First-principles data

| compound | symmetry | functional | remark | result | expt. |
|---|---|---|---|---|---|
| B1 indium(III) nitride | - | HSE12+SOC | - | calculated direct gap E_g,dir 2.379 eV | InN (P63mc): band gap 0.7 eV (approximate) |
| CGe3Si | Imm2 | PET-OMAD-S (machine-learned potential) | without LO-TO splitting | top zone-centre optical mode 563 cm-1 | - |